Simulation summary

DFT (PBE) run on monoclinic BaSnO₂ (barium tin oxide) (P2₁/c, monoclinic), (010) surface, 5.5 Å film finished: EA = 0.35 eV
MACE-MPA-0 (machine-learned potential) run on orthorhombic MgZnO₂ (magnesium zinc oxide) (Pmmn, orthorhombic), (100) surface, 7.6 Å film finished: surface energy per unit area = 1.71 J m⁻²
DFT (PBEsol) run on orthorhombic SnSi₃CGe₃ (Pmm2, orthorhombic), Ga incorporated on the Sn sublattice, 1 in 4 finished: substitution energy = -0.75 eV
DFT (PBEsol) run on monoclinic MgAl₅ intermetallic (P2/m, monoclinic) finished: atomic volume = 17.1 Å^3/atom
PBEsol+D3(BJ) run on ilmenite-type lithium metaarsenate, neutral Li vacancy defect, 40-atom cell finished: calculated widest band gap in the vicinity of the Fermi level = 3.735 eV, calculated ε(lowest unoccupied) − ε(highest occupied) = 0.000 eV
DFT (PBEsol) run on orthorhombic Ag₂Tl₂AsCl (Pmn2₁, orthorhombic), (100) surface, 6.9 Å film finished: calculated smallest direct gap = 0.876 eV
r2SCAN meta-GGA run on tetragonal platinum dialuminide (PtAl₂) (I4/mcm, tetragonal), (100) surface, 9.1 Å film finished: surface energy per unit area = 1.50 J m⁻²
PET-OMAD-S (machine-learned potential) run on monoclinic CdBiO₂Br (P2₁/m, monoclinic) finished: atomic volume = 19.8 Å^3/atom
DFT-LDA run on rhombohedral GeIn₂Te₄ (R-3m, rhombohedral) finished: G_Hill = 15.43 GPa, Hill Young's modulus EH = 40.63 GPa, c11 = 78.49 GPa, c12 = 30.83 GPa, c13 = 26.16 GPa, c33 = 36.67 GPa
DFT (PBEsol) run on orthorhombic TiCrH (titanium chromium hydride) (Amm2, orthorhombic) finished: lowest optical-branch frequency at the BZ center (negative for an imaginary mode) = 178.5 cm-1
DFT (PBE) run on rutile WO2 (P42/mnm), (001) surface, 6.7 Å film (remark: doubtful: it includes the strain energy of another functional's geometry) finished: surface energy per unit area = 1.53 J m⁻²
DFT (PBEsol) run on HfTiO4 (I41/amd) finished: lattice parameter a = 6.754 angstrom, lattice parameter c = 6.337 angstrom, crystallographic density Dx = 6.672 g/cm3, average nearest-neighbor distance = 1.846 angstrom, minimum atomic pair distance r_min = 1.796 angstrom [measured: HfTiO4 (Pbcn): density 7.21 g/cm³]
DFT-LDA run on trigonal zinc oxide (ZnO) (P3m1, trigonal), neutral O vacancy defect, 36-atom cell finished: average outward breathing displacement of the defect's nearest neighbours = -0.221 angstrom, max. displacement of host atoms = 0.255 angstrom
DFT (PBE) run on monoclinic TiSiN₂O (Cc, monoclinic) finished: G_Hill = 45.68 GPa, Hill Young's modulus EH = 120.7 GPa, max. Γ phonon freq. (computed cell) = 930.9 cm-1, Poisson's ratio νH in the Hill approximation = 0.321, vL (polycrystal) = 7.909 km s⁻¹, S-wave velocity of the polycrystalline material = 4.062 km s⁻¹
DFT (PBEsol) run on Mg3ZnF8 (Immm) finished: average distance between Zn and its 6 nearest neighbours = 2.036 angstrom
DFT (PBEsol) run on rutile TiO2 (P42/mnm), neutral O interstitial, 24-atom cell finished: calculated widest band gap in the vicinity of the Fermi level = 2.114 eV, calculated ε(lowest unoccupied) − ε(highest occupied) = 2.114 eV [measured: undoped TiO2 (rutile, P42/mnm): band gap 3.0 eV]